Q: What does OFR2 give for Nb2Cr3Mo (R-3m)?
A: The density of states within about 0.4 eV of the Fermi energy is 1.107 states/eV per atom and the mixing enthalpy with respect to Fd-3m NbCr2 and Fd-3m NbMo2 is 27.43 meV atom⁻¹.

Task: estimate the HSE12s result for Hf replacing Nb (Hf_Nb) in TaNbMoP3 (Amm2, orthorhombic) (on 1 of 5 sublattice sites).
Answer: density of states within about 0.4 eV of the Fermi energy 0.219 states/eV per atom

Task: estimate the PBEsol result for Ta substituting for Zr (8-fold site) in Zr5GaSn3 (P63/mcm) (1 in 20).
Answer: density of states within about 0.4 eV of the Fermi energy 0.594 states/eV per atom

Q: What does SCAN+rVV10 give for YSc2Al (P4/mmm, tetragonal)?
A: The density of states within about 0.4 eV of the Fermi energy is 1.193 states/eV per atom.

Q: What does HSE12s give for the neutral Ni self-interstitial (Ni_i) in Pt2Ni2Cu2Al9 (P3m1, trigonal) (45-atom simulation cell)?
A: The density of states within about 0.4 eV of the Fermi energy is 0.171 states/eV per atom.

Q: What does LDA give for Ir substituting for Co (next to 12 Co) in Co7Ni (Fm-3m) (14.3% Ir)?
A: The density of states within about 0.4 eV of the Fermi energy is 1.529 states/eV per atom, the spin polarization near the Fermi level is -12.94 %, the net spin magnetic moment per cell is 8.051 Bohr magnetons and the maximum spin magnetic moment on a single atom is 1.189 Bohr magnetons.

Task: estimate the r2SCAN+rVV10 result for Mn replacing Ta (Mn_Ta) in L12 TaCo3 (Pm-3m, cubic) (on 1 of 8 sublattice sites).
Answer: density of states within about 0.4 eV of the Fermi energy 0.705 states/eV per atom, spin polarization near the Fermi level -75.28 %, net spin magnetic moment per cell 21.95 Bohr magnetons and maximum spin magnetic moment on a single atom 3.555 Bohr magnetons

Task: estimate the HSE03 result for a neutral vacant Ge site (Va_Ge) (next to 3 C and 1 Si) in GeSi3C (Cm, monoclinic) (40-atom simulation cell).
Answer: density of states within about 0.4 eV of the Fermi energy 0.139 states/eV per atom

Q: What does r²SCAN give for Mn5Si3 (P63/mcm) (remark: doubtful: a missing or small moment may come from starting with too little spin, or none)?
A: The density of states within about 0.4 eV of the Fermi energy is 0.927 states/eV per atom.

Task: estimate the r²SCAN result for a neutral Au-on-V antisite in Hf2VAuC (P4/mmm) (30-atom cell).
Answer: density of states within about 0.4 eV of the Fermi energy 0.432 states/eV per atom, spin polarization near the Fermi level 2.31 %, net spin magnetic moment per cell 6.942 Bohr magnetons and maximum spin magnetic moment on a single atom 1.437 Bohr magnetons

Q: What does OFR2 give for a neutral Sc vacancy in Sc3O (P63/mcm) (24-atom cell)?
A: The density of states within about 0.4 eV of the Fermi energy is 1.098 states/eV per atom.

Q: What does MVS give for the neutral O self-interstitial (O_i) in MgCu6O8 (Fm-3m, cubic) (30-atom simulation cell)?
A: The density of states within about 0.4 eV of the Fermi energy is 0.504 states/eV per atom.